* Cs$_2$KInCl$_4$ (space group P2/m): DFT-PBEsol shear modulus (VRH average) 7.21 GPa, Hill-averaged Young's modulus 19.03 GPa, Γ-point frequency of the computational cell's topmost phonon branch 144.5 cm-1, Poisson's ratio (Voigt–Reuss–Hill average) 0.319, longitudinal wave velocity of the polycrystalline aggregate 2.874 km s⁻¹, transverse sound velocity v$_t$ of the polycrystalline aggregate 1.482 km s⁻¹
* Ti$_4$ZrN$_4$ (space group I4/m), under biaxial strain of -4.5% in the (001) plane, other dimensions fixed: DFT-r2SCAN (remark: without LO-TO splitting) highest Γ-point phonon frequency 696 cm-1
* Cd$_2$MgSe$_2$Te (space group P3m1): DFT-PBEsol formation energy -0.65 eV atom⁻¹
* NiPd$_2$Cu$_3$P$_6$ (space group R$\bar{3}$): DFT-r2SCAN formation energy -0.11 eV atom⁻¹
* Ti4AgZn (space group P4/mmm): HSE03 calculated energy band gap 0.00 eV
* eta-Hf$_3$N$_2$: HISS volume per atom 13.8 Å3/atom
* ordered SrMgSi$_{0.5}$Ge$_{0.5}$ (space group Pmc2$_1$): PET-OMAD-S (machine-learned potential) transverse sound velocity v$_t$ of the polycrystalline aggregate 2.993 km s⁻¹, Debye temperature (elastic) 336.6 K
* half-Heusler ErPdBi: DFT-HSE06 net magnetic moment μ 1.00 μB per atom